Formula; Space group; Functional; Remark; Energy to give off solid Zn [eV per Zn atom]
Rh-Zn compound RhZn4; I4/m; r2SCAN; the crystal is unstable; -0.10
chalcopyrite ZnSiP2; I-42d; r2SCAN+rVV10; -; 1.06